DFT results

Within LAK ΔSCF on r2SCAN geometries, an O atom (neighbours Ga at 1.84 Å (which has 4 O), Zn at 1.94 Å (4 O), Zn at 1.98 Å (3 O), Zn at 2.30 Å (4 O); 2.55 Å from the defect) at interstitial H (charge -1; as H on metal; nearest metals Zn at 1.7 Å, Zn at 1.7 Å, Ga at 2.9 Å, Zn at 3.1 Å and Ga at 3.4 Å) in amorphous In-Ga-Zn oxide (In:Ga:Zn = 1:3:6) (remark: not checked against measurements; a learned potential made the glass; usually not the lowest form at this charge; without the cell's charged background, about 0.2 eV higher per unit of positive charge) is found to have an O 1s binding energy relative to the average for oxygen in the defect-free film of -0.04 eV.

Si on P's site at the In core of the 30° Shockley partial in cubic indium phosphide (F-43m) (Burgers vector 1/6⟨112⟩, line along ⟨110⟩, glide plane (111), core structure: glide set, with its core atoms paired along the line, one defect per 16.7 Å of line) was studied in HSE06 on r2SCAN geometries (remark: not checked against measurements; includes the potential of a charged line, which depends on the cell), where its core-site defect level (+1/-1) above bulk Ev equals 1.08 eV.

Within RPBE//rev-vdW-DF2, C2H5 adlayer on Al-terminated NiAl(100) (in-plane cell area 1.0 nm²) (remark: not checked against measurements; a forced packing, past saturation) is found to have a mean formation energy per adsorbate at 10.0 per nm², against CH4(g) and H2(g) of 2.48 eV and a mean formation energy per adsorbate at 12.1 per nm², against CH4(g) and H2(g) of 3.52 eV.

Within HSE06-D3(BJ)//r2SCAN+rVV10 with a ωB97M-V cluster correction, the etch step (*O)SiF3 + CHF3(g) → *OCHF2 + SiF4(g) (CHF3 breaking the last Si-O back bond; once the site has reacted with 2 HF) on amorphous SiO2 with 4.1 OH per nm² (at the Si that starts bonded to F at 1.56, F at 1.57, F at 1.57 and O at 1.60 Å, whose 1.60 Å bond breaks, 1.45 nm² cell) (remark: not checked against measurements; a better way to the gas may need less; one patch of a glass that a learned potential made; one site of one small amorphous model; the surface is metastable, as it has a lower form) is found to have an E_des of the gaseous product of 0.32 eV.

Within r2SCAN, an H atom (of a hydroxyl; nearest O at 0.967 and 2.06 Å; its O has Zn at 1.92 Å (which has 4 O), Zn at 2.13 Å (4 O)) at interstitial H (charge -1; as a hydroxyl; nearest metals Zn at 2.5 Å, Zn at 2.6 Å, Zn at 2.7 Å, Zn at 2.7 Å and In at 2.9 Å) in amorphous In-Zn-O with In:Zn = 1:3 (remark: such values missed their lab check, which had only other elements; a learned potential made the glass; it may ionize in a larger cell; metals trap two of the electrons, and in HSE06 such forms are almost never as stable as charge +1; includes a lasting rearrangement of the glass) is found to have a C_Q(²H) of 0.288 MHz and an asymmetry parameter of the nuclear quadrupole interaction of 0.04.

Within rev-vdW-DF2, an ordered monolayer of the phosphonic acid C10H6F17O3P (R-PO(OH)2 → RPO3H* + ½ H2, R = 1H,1H,2H,2H-perfluorodecyl) on bare RuAl(110) (3.19 molecules per nm², 2 per cell) (remark: not checked against measurements; r2SCAN+rVV10's magnetism here may be an artefact) is found to have an average reaction energy per adsorbate (uncoated surface and gas as reference, negative = favourable) of -2.55 eV, a reaction energy per unit area relative to the uncoated surface and gas-phase molecules (negative = favorable) of -8.1 eV/nm² and a WF of the uncoated surface of 4.97 eV.

Within HSE06, a Sr substitutional on Ga in beta-gallium oxide (charge +2, spin 3/2, on the Ga site with 6 O at a mean 2.00 Å, about Cs symmetry, nucleus: O with 2 Ga at 1.87 Å and 1 Sr at 2.34 Å, 3.82 Å from the atom with the most spin) (remark: a lower, rearranged state exists; a state with opposed spins is lower; the ground state is unsure) is found to have a smallest-magnitude principal value of the ¹⁷O hyperfine tensor of -2.95 MHz, an intermediate-magnitude principal value of the ¹⁷O hyperfine tensor of -3.29 MHz, an oxygen-17 hyperfine interaction tensor eigenvalue farthest from zero of -87.8 MHz and a core correction A1c to the ¹⁷O Fermi-contact hyperfine coupling of 23.9 MHz.

An O atom (of a hydroxyl; neighbours Zn at 1.94 Å (which has 4 O), In at 2.14 Å (5 O); H at 0.976 Å; 0.98 Å from the defect) at interstitial H (charge -1; as a hydroxyl; nearest metals Zn at 2.3 Å, In at 2.5 Å, Ga at 2.8 Å, In at 3.0 Å and Zn at 3.2 Å) in amorphous In-Ga-Zn oxide (In:Ga:Zn = 5:1:6) was studied in LAK ΔSCF on r2SCAN geometries (remark: a learned potential made the glass; it may ionize in a larger cell; metals trap two of the electrons, and in HSE06 such forms are almost never as stable as charge +1; includes a lasting rearrangement of the glass; without the cell's charged background, about 0.2 eV higher per unit of positive charge), where its O 1s binding energy relative to the average for oxygen in the defect-free film equals 1.46 eV.